RPBE ΔSCF on r2SCAN+rVV10 geometries predicts that a surface Co atom (bonded to 9 Co, and to N of the adsorbate; 0.2 Å above the adsorbate-free surface's top heavy atom) beside intact adsorbed N2 on pristine cobalt (0001) substrate (at a coverage of 1.19/nm²) (remark: its calibration, in a metal, may not carry over; about the mean of a spin-split line) has a binding energy of the Co 2p3/2 photoemission line (zero at the Fermi level, calibrated using one measured line) of 778.33 eV.